crystal; symmetry; functional; magnetization M [μB/atom]
NaBaFeAmO6; F-43m; r2SCAN+U; 0.80
Cr2MoV; F-43m; DFT (r2SCAN); 0.02
GaCo14Fe; Cmmm; DFT (r2SCAN); 1.82
Ni5Co; P4/mmm; DFT (r2SCAN); 0.91